Simulation summary

LDA gives ordered Si0.5Ge0.5 [R-3m, #166] a cell volume per atom of 21 Å³/atom.
GLLB-SC predicts that a sheet of Pb3GeSSe2Te (remark: doubtful) has a mh* (harmonic average over directions) of 0.235 m_0.
PBE+D3(BJ) predicts that ordered Sn0.5Ge0.5Se2 [P-3m1, #164] has an a-axis length of 3.766 Å, a length of lattice vector c of 22.87 Å, a mass density of 5.996 g/cc, an average nearest-neighbor distance of 2.665 Å, a shortest Se–neighbor distance in the first coordination shell of 2.612 Å and a largest Se–ligand distance in the first coordination shell of 2.713 Å.
LAK predicts that HfTaGeO6 [Imm2, #44] (at 10 GPa) has a density of states within about 0.2 eV of the Fermi energy of 0.094 states/eV per atom.
GGA-PBE gives LiLu4AlS8 [F-43m, #216] a mh* (harmonic average over directions) of 0.593 m_0.
LDA gives 1T-SnSe2 [P-3m1, #164] (-1.5% uniaxial strain along [1-100]) (remark: without LO-TO splitting) a maximum zone-center phonon frequency (no LO-TO splitting) of 248 cm⁻¹.
PET-OMAD-S (machine-learned potential) predicts that PbCdSTe [Pmm2, #25] has a formation energy of -0.4 eV atom⁻¹.
HSE06+D3(BJ) predicts that ordered AgCl0.25I0.75 [Cm, #8] (at 0.5 GPa) has a calculated VBM–CBM gap of 2.4 eV.
GGA-PBE gives MnGa4 [Im-3m, #229] (-2% uniaxial strain along [110]) a cell volume per atom of 18 Å³/atom.
AM05 gives Y3CF5 [P-62m, #189] a cell volume per atom of 14 Å³/atom.
GGA-PBEsol predicts that cubic perovskite CsHgF3 [Pm-3m] (-1.2% biaxial strain in the (001) plane) has a strain-induced change in total energy of 2.338 meV atom⁻¹ and an average in-plane normal stress (+ tensile, − compressive) of -1.359 GPa.
GGA-PBEsol predicts that ordered Hg0.5Zn0.5S [P3m1, #156] (at 1 GPa) has an a-axis length of 3.925 Å, a length of lattice vector c of 6.558 Å, a mass density of 6.264 g/cc, an average nearest-neighbor distance of 2.366 Å, a shortest S–neighbor distance in the first coordination shell of 2.301 Å and a largest S–ligand distance in the first coordination shell of 2.509 Å.
GGA-PBE gives TiW3C2 [P6_3/mmc, #194] (on the lattice of HfW3C2) a calculated VBM–CBM gap of 0.0 eV.
GGA-PBEsol gives MgCd2Te3 [P3m1, #156] a cell volume per atom of 34 Å³/atom.
PBEsol+D3(BJ) gives InBPSb [R3m] a calculated VBM–CBM gap of 0.5 eV.
optB88-vdW gives Al6PAs3Sb2 [P3m1, #156] (at 4 GPa) a mh* (harmonic average over directions) of 0.290 m_0.